First-principles data

Li6Ce2UN6 (space group P-31m) by r²SCAN → magnetization M 0.0 μ_B/atom
BaLa2Ag3 (space group P4/mmm) by r²SCAN → rigidity modulus 15.4 GPa, modulus of elasticity 41.1 GPa, Poisson ratio (ν) 0.34, calculated density 6.88 g/cm^3, bulk modulus B 42.2 GPa, A^U 0.24
CaRh6SiAs3 (space group P-6m2, hexagonal) by r²SCAN → minimum Rh–As interatomic distance 2.44 Å, minimum Rh–Si interatomic distance 2.47 Å, minimum Ca–As interatomic distance 3.00 Å
BSF (space group P21/m, monoclinic) by r²SCAN+rVV10 → principal EFG component V_zz at the B site -0.58 ×10²¹ V/m², η_Q(B) 0.54, absolute value of the nuclear quadrupole coupling constant of boron 0.571 MHz, highest NQR transition frequency for B 0.299 MHz, principal EFG component V_zz at the S site -7.00 ×10²¹ V/m², η_Q(S) 0.70
BaCu4P10 (space group R3m) by r²SCAN shifted to the HSE06 gap → refractive index n (λ → ∞) 3.25, ε_∞ 10.6, real refractive index (589 nm) 3.62, birefringence Δn at long wavelengths 0.051, optical anisotropy Δn (589 nm) 0.023, optical absorption edge at 1 μm⁻¹ (direct transitions only) 0.97 eV
MgCr3O(PO4)3 (space group P21/m, monoclinic) by r²SCAN+U → effective density of states in the valence band at 300 K 5.1e+20 cm^-3, energy separation to the next valence band of the same spin 0.60 eV, energy distance to the opposite-spin VBM 0.57 eV
La5Cu2Al (space group I4/mcm, tetragonal) by r²SCAN → resistivity × MFP, worst axis 25.0 ×10⁻¹⁶ Ω m², spin polarization of the current 1 %
PrB3O6 (space group C2/c, monoclinic) by r²SCAN → C46 54.1 GPa
CaY2BiO6 (space group R3, rhombohedral) by r²SCAN → average net Bader charge per Ca atom 1.59 e, average net Bader charge per Y atom 2.23 e, average net Bader charge per Bi atom 2.10 e, average net Bader charge per O atom -1.36 e
YAg2SnS4 (space group P2/m, monoclinic) by r²SCAN → dip position in the reflection spectrum 490 nm, reflectance at the dip 23 %
La2Sc3In4 (space group P21/c, monoclinic) by r²SCAN → mean atoms-in-molecules (AIM) basin volume for La 25.9 Å³, mean atoms-in-molecules (AIM) basin volume for Sc 14.5 Å³, mean atoms-in-molecules (AIM) basin volume for In 38.2 Å³
Hf4SbAsP2 (space group P-6m2, hexagonal) by r²SCAN → principal EFG component V_zz at the Sb site -2.31 ×10²¹ V/m², η_Q(Sb) 0.00, absolute value of the nuclear quadrupole coupling constant of antimony 30.4 MHz, highest NQR transition frequency for Sb 9.11 MHz, principal EFG component V_zz at the As site -1.26 ×10²¹ V/m², η_Q(As) 0.00
Cu2Au6In (space group C2/m, monoclinic) by r²SCAN → average net Bader charge per Cu atom 0.35 e, average net Bader charge per Au atom -0.26 e, average net Bader charge per In atom 0.85 e
BaV8O16 (space group P-1) by r²SCAN+U → C11 283 GPa, C12 104 GPa, C13 83.1 GPa, C22 211 GPa, C23 119 GPa, C33 202 GPa
Au2Ge3 (space group P63/mmc) by r²SCAN → DOS(E_F) 0.36 per eV per atom
C12H11ClN4O2Pd (space group C2/m) by r²SCAN+rVV10 → average net Bader charge per Pd atom 0.83 e, average net Bader charge per C atom 0.26 e, average net Bader charge per O atom -0.67 e, average net Bader charge per N atom -0.91 e, average net Bader charge per H atom 0.16 e, average net Bader charge per Cl atom -0.78 e
MgPd9Sb2 (space group P4/mmm) by r²SCAN → DOS(E_F) 0.23 per eV per atom
Mg3Zn2Ga3 (space group Cmcm, orthorhombic) by r²SCAN → free-carrier plasma energy without interband screening 5.84 eV, minimum principal-axis bare plasma energy ħω_p,min 4.89 eV, lowest plasmon energy 13.06 eV, LSPR quality factor −ε′/ε″ (λ = 633 nm) 0.45, solar absorptance α_s (opaque) 26 %, T_vis of a 10 nm film 12 %
Na2TlCeBr6 (space group R3, rhombohedral) by r²SCAN+U shifted to the HSE06 gap → optical absorption edge at 1 μm⁻¹ (direct transitions only) 5.39 eV, computed absorption onset relative to the band gap 0.83 eV, optical absorption edge at 10 μm⁻¹ (direct transitions only) 6.85 eV, 589 nm absorption coefficient due to k-conserving transitions 0.00 per μm, theoretical maximum power conversion efficiency of a 0.5 μm thick solar cell from direct absorption 0.0 %
Ti13Ni2 (space group P-1) by r²SCAN → principal EFG component V_zz at the Ni site -3.60 ×10²¹ V/m², η_Q(Ni) 0.40, absolute value of the nuclear quadrupole coupling constant of nickel 14.1 MHz, highest NQR transition frequency for Ni 7.23 MHz
HfZrMnRu (space group P4mm, tetragonal) by r²SCAN → imaginary part of the interband dielectric function at 3 eV 16, imaginary part of the interband dielectric function at 5 eV 13
C8H14N4OS (space group P-1, triclinic) by r²SCAN+rVV10 → energy offset between the first and second valence bands 0.01 eV
MnPd2Te6 (space group C2/m) by r²SCAN+rVV10 → minimum Pd–Te interatomic distance 2.67 Å, minimum Mn–Te interatomic distance 2.70 Å
TaGa2 (space group Cmcm, orthorhombic) by r²SCAN → E_form -0.2 eV atom⁻¹
Zr3Rh3Zn2 (space group P63/mcm, hexagonal) by r²SCAN → Drude plasma energy ħΩ_p 3.86 eV, rms Fermi velocity ⟨v_F²⟩^(1/2) 3.73 ×10⁵ m/s, product of electrical resistivity ρ and carrier mean free path λ 13.3 ×10⁻¹⁶ Ω m², smallest intraband plasma frequency 3.14 eV, maximum plasma frequency 4.99 eV, resistivity × MFP along the best axis 8.22 ×10⁻¹⁶ Ω m²
ErCrB4 (space group Pbam, orthorhombic) by r²SCAN → non-4f contribution to the total magnetic moment 0.00 μB per formula unit
BiSF (space group P63/mmc, hexagonal) by r²SCAN shifted to the HSE06 gap → computed absorption onset relative to the band gap 0.95 eV, optical absorption edge at 10 μm⁻¹ (direct transitions only) 3.03 eV, 589 nm absorption coefficient due to k-conserving transitions 0.00 per μm, theoretical maximum power conversion efficiency of a 0.5 μm thick solar cell from direct absorption 4.9 %
Sr2PbV2O8 (space group R3m) by r²SCAN shifted to the HSE06 gap → n(E ⊥ c) at 589 nm 2.15, refractive index along the c axis at 589 nm 2.18
Sr3Pd2Au2Ge4 (space group Immm) by r²SCAN → hyperbolic bandwidth 0.43 eV, avg. Im ε_inter for λ from 800 to 2500 nm 25
C15H10ClNOS2 (space group P-1) by r²SCAN+rVV10 → mean atoms-in-molecules (AIM) basin volume for C 10.1 Å³, mean atoms-in-molecules (AIM) basin volume for H 6.4 Å³, mean atoms-in-molecules (AIM) basin volume for O 17.6 Å³, mean atoms-in-molecules (AIM) basin volume for N 15.4 Å³, mean atoms-in-molecules (AIM) basin volume for S 25.0 Å³, mean atoms-in-molecules (AIM) basin volume for Cl 30.1 Å³
CaLa5Au6 (space group Immm, orthorhombic) by r²SCAN → dip position in the reflection spectrum 720 nm, reflectance at the dip 58 %
NiAl2 (space group I4/mmm, tetragonal) by r²SCAN → DOS(E_F) 0.37 per eV per atom